ScRh6P4 (space group P-6, no. 174) / r2SCAN meta-GGA / magnetic moment 0.00 μB per atom
Th2N2BrCl (space group P4mm, no. 99) / r2SCAN meta-GGA / magnetic moment 0.00 μB per atom